According to HSE06+D3(BJ), ZrSn2Se6 (P-31c) (on the lattice of ZrSn2S6) has a calculated smallest direct gap of 0.990 eV.

At the HSE06 level, cubic RhAuRb2F6 (Fm-3m, No. 225) (at the lattice parameters of Rb2AgRhF6) shows a calculated smallest direct gap of 2.972 eV and a hole mass (harmonic mean over directions) of 1.050 m_e.